compound & system & method & result \\
\hline
aqueous [LaF3(H2O)5] complex & distorted dodecahedral, singlet & ωB97M-V/SMD//B3LYP-D4 with no outer waters & smallest WBI between La and a bonded F atom 0.34; WBI_max(La–F) 0.52; lowest La–O(H2O) WBI 0.14; maximum La–OH₂ Wiberg bond index 0.23 \\
LaF3(OH)(H2O)3⁻ (aq) & distorted capped trigonal prismatic, singlet & ωB97M-V/SMD//B3LYP-D4 with no outer waters & smallest WBI between La and a bonded F atom 0.43; WBI_max(La–F) 0.53; WBI(La–OH) 0.34; lowest La–O(H2O) WBI 0.13; maximum La–OH₂ Wiberg bond index 0.16 \\